1. cubic caesium silver bismuth chloride, -2.4% equibiaxial strain in (001), other strain components zero: HSE calculated direct band gap 3.760 eV
2. rhombohedral Ba2CaB2O6 (space group R-3m): GGA-PBEsol static dielectric constant 12.8
3. Nb2TaMo (space group C2/m): HSE cell volume per atom 17.2 Å^3/atom
4. monoclinic BiSbTe2S (space group P2/m): LDA Bi2Te2S–Sb2Te2S mixing energy (R-3m endmembers as reference) 2.467 meV atom⁻¹, maximum zone-centre phonon frequency ω_max of the modelled cell 205.8 cm⁻¹
5. trigonal Hf2Ta2CN3 (space group P3m1): r²SCAN+SOC density of electronic states g(E) within roughly 0.2 eV on either side of the Fermi level 0.360 states/eV per atom
6. Cu3AsSe3S (space group R3m), at 4 GPa: MN15-L density of electronic states g(E) within roughly 0.2 eV on either side of the Fermi level 0.218 states/eV per atom
7. cubic Ba2RhTaO6 (space group Fm-3m): AM05 cell volume per atom 13.1 Å^3/atom
8. hexagonal FeCo4Mn (space group P6/mmm), -1.2% [0001] uniaxial strain: OFR2 (remark: doubtful) density of electronic states g(E) within roughly 0.2 eV on either side of the Fermi level 0.920 states/eV per atom, spin polarization near E_F -40.57 %, largest single-site spin moment (m_max) 3.149 Bohr magnetons
9. trigonal ZrMn2O6 (space group P-31m), fixed TiMn2O6 cell: mTASK net spin moment 0.67 μB/atom
10. rhombohedral FePb3SeTe3 (space group R3m): PBEsol+DMFT (remark: not the ground state) maximum long-time d-shell magnetic moment in the paramagnetic phase 3.134 Bohr magnetons, max. instantaneous d moment 3.198 Bohr magnetons
11. trigonal ordered MgS0.25Se0.25Te0.5 (space group P3m1): r²SCAN mass density 3.332 g/cm^3, average distance from each atom to its closest neighbor 2.600 angstrom, a-axis length 4.344 angstrom, lattice parameter c 14.13 angstrom, average distance from the Mg site to its 4 nearest neighbors 2.663 angstrom
12. rhombohedral GaAlNAs (space group R3m): BEEF-vdW cell volume per atom 17.1 Å^3/atom
13. cubic PbSi7C8 (space group F-43m): GGA-PBEsol softest optical mode frequency at q = 0 (negative if unstable) 129.5 cm⁻¹, average high-frequency dielectric constant 8.158, lattice thermal conductivity (κ_xx + κ_yy + κ_zz)/3 at 300 K 117.7 W/(m·K), Tr(κ_L)/3 at 300 K with zero isotopic mass variance 126.5 W/(m·K), isotropically averaged refractive index n(λ → ∞) 2.856, birefringence Δn (n_e − n_o) 0.000
14. Sr2FeO2F2 (space group I4/mmm), -3.6% uniaxial strain along [110]: PET-OMat-S (machine-learned potential) strain energy 10.70 meV atom⁻¹, axial stress under uniaxial loading (tensile positive) -6.213 GPa
15. monoclinic CoFBr (space group P21/m): r²SCAN+rVV10 net spin moment 1.00 μB/atom
16. tetragonal ordered CdGe0.5Si0.5Bi2 (space group I-4): r²SCAN cell volume per atom 34.2 Å^3/atom
17. orthorhombic Ta2Al3Si (space group Fmmm): optB88-vdW E_form -0.02 eV per atom
18. tetragonal ordered Hg0.6Zn0.4Te (space group I-4m2), -2.4% [001] uniaxial strain: r²SCAN mean ε_trans 0.954 %
19. orthorhombic Ti3GaAl2 (space group Cmmm): TM cell volume per atom 15.7 Å^3/atom
20. tetragonal FeS (iron monosulfide) (space group P4/nmm), ε = +2% along [100], all other strain components zero: rVV10 (remark: without LO-TO splitting) highest optical phonon frequency at Γ 384 cm⁻¹
21. Sc2TaNbGe2 (space group P-4m2): MACE-MPA-0 (machine-learned potential) (remark: doubtful: the cell is unstable against strain in DFT) G_Hill 32.23 GPa, VRH Young's modulus 88.57 GPa, stiffness matrix element C11 159.0 GPa, stiffness matrix element C12 157.9 GPa, stiffness matrix element C13 57.09 GPa, stiffness matrix element C33 199.2 GPa
22. trigonal Pt9Al2In (space group P-3m1): r²SCAN (remark: without LO-TO splitting) highest optical phonon frequency at Γ 230 cm⁻¹
23. hexagonal BaO (baria) (space group P63mc): LDA softest optical mode frequency at q = 0 (negative if unstable) 42.28 cm⁻¹
24. tetragonal Hf2PdCu (space group P4/mmm): GGA-PBEsol stiffness matrix element C13 135.9 GPa, stiffness matrix element C33 183.8 GPa, stiffness matrix element C44 50.74 GPa, free-carrier plasma energy averaged over all directions 4.789 eV, Drude plasma frequency for light polarized in the basal plane 4.730 eV, c-axis unscreened plasma energy 4.904 eV
25. monoclinic Ba2SrPd6Sn3 (space group C2/m): r²SCAN density of electronic states g(E) within roughly 0.4 eV on either side of the Fermi level 0.539 states/eV per atom, G_Hill 24.03 GPa, VRH Young's modulus 63.60 GPa, maximum zone-centre phonon frequency ω_max of the modelled cell 190.2 cm⁻¹, BaPd2Sn–SrPd2Sn mixing energy (R-3m endmembers as reference) 3.761 meV atom⁻¹, Poisson's ratio (Hill) 0.323
26. trigonal HfTi2GeC4 (space group P3m1): r²SCAN50 calculated direct band gap 3.957 eV
27. monoclinic YScSi2O7 (space group C2): LDA cell volume per atom 11.8 Å^3/atom
28. rhombohedral Ge2Si2C (space group R3m), biaxial ε_∥ = -1.2%, (0001) plane: optB88-vdW density of electronic states g(E) within roughly 0.2 eV on either side of the Fermi level 0.138 states/eV per atom
29. triclinic Cu2InAlOSe3 (space group P1): HLE17 (remark: doubtful) directionally averaged hole effective mass (harmonic mean) 1.322 m_e
30. tetragonal TiSiO4 (titanium orthosilicate) (space group I-4): SevenNet-l3i5 (machine-learned potential) cell volume per atom 21.0 Å^3/atom
31. YNbO4 (space group Cmmm): HSE calculated direct band gap 4.056 eV [measured: YNbO4 (C2/c): band gap 4.1 eV]
32. tetragonal LaZrSi (space group P4/nmm): PET-OMAD-S (machine-learned potential) stiffness matrix element C44 24.95 GPa, Poisson's ratio (Hill) 0.268, longitudinal wave speed c_L in a polycrystal 4.476 km/s, S-wave velocity of the polycrystalline material 2.522 km/s, elastic-constant Debye temperature T_D 289.1 K